Simulation summary

crystal, space group, measured, functional, remark, E_form [eV atom⁻¹]
Na₂Au, I4/mcm, -, r²SCAN+SOC, doubtful: it includes the strain energy of another functional's geometry, -0.3
4H-SnS2, P63mc, "SnS2 (berndtite, P-3m1): formation enthalpy = -153.6 kJ/mol, or -0.53049 eV/atom (298 K)", DFT (LDA), doubtful: it includes the strain energy of another functional's geometry, -0.5